Calculated properties

low-density a-InGaZnO₄ model with ρ = 5.53 g·cm⁻³, Zn atom (bonded to 4 O at 1.95 to 2.00 Å), pristine, quenched model 1 / HSE06 on r2SCAN geometries (remark: such values missed their lab check; a learned potential made the glass) / ⁶⁷Zn quadrupole coupling C_Q (eQV_zz/h) -16.2 MHz